crystal; space group; system; method; E_vac − E_F [eV]
tetragonal Ge1 Ni1 Zr4; I422; (310) surface plane, NSP calculation; GGA-PBEsol; 3.85
tetragonal Au1 Cu1; I41/amd; (001) surface plane; r²SCAN; 4.85
orthorhombic B1 Mo1 Tc2; Cmcm; (023) surface plane; r²SCAN; 4.58
trigonal Ac1 O1; P-3m1; (01-12) surface plane; r2SCAN+rVV10; 2.30
hexagonal K1 Te3 W3; P63/m; (10-10) surface plane; r2SCAN+rVV10; 2.93
rhombohedral As1 Sb1 Sn2; R-3m; (01-15) surface plane; r2SCAN+rVV10; 4.31
RbWO3; Pm-3m; (210) surface; GGA-PBEsol; 2.47
tetragonal C9 U4 Zr5; I4/mmm; (001) surface plane; GGA-PBEsol; 2.80